DFT results

| crystal | symmetry | theory | result |
|---|---|---|---|
| Sr2ScAlO5 | Cmc21 | DFT-r2SCAN | rms displacement along one axis at 298 K (Sr) 0.082 Å; rms displacement along one axis at 298 K (Sc) 0.070 Å; rms displacement along one axis at 298 K (Al) 0.071 Å; rms displacement along one axis at 298 K (O) 0.080 Å |
| CaCl2-type CaBr2 | Pnnm | r2SCAN+rVV10 | rms displacement along one axis at 298 K (Ca) 0.138 Å; rms displacement along one axis at 298 K (Br) 0.160 Å |